DFT results

Q: What does r²SCAN on r²SCAN+rVV10 geometries give for a free-standing (011) film of 5 cation layers cut from polar orthorhombic (Pmn21) HfO2 (indexed on a 3.4 × 5.1 × 3.8 Å cell, 1×2 cell, with 1 × (O²⁻ added on the positive face and O²⁻ taken off on the negative face) per 87 Å² cell) (remark: not checked against measurements; includes the effect of the field from its faces' net charge; it may have no barrier to the lower form; only metastable)?
A: The excess energy per surface area (mean of both faces, relative to the crystal) is 1.323 J/m² and the energy relative to the bulk monoclinic (P21/c) phase is 483.8 meV per cation.

Task: estimate the r²SCAN+rVV10 result for a freestanding Hf0.5Zr0.5O2 membrane with (010) faces and 4 cation layers, derived from the monoclinic P21/c polymorph (Hf and Zr alternating from plane to plane, clean and uncapped) (remark: not checked against measurements; the film left that phase as it relaxed, and what it became depends on the search).
Answer: excess energy per surface area (mean of both faces, relative to the crystal) 1.480 J/m², energy relative to the bulk monoclinic (P21/c) phase 613.4 meV per cation and magnitude of the difference between its faces' vacuum levels 0.00 eV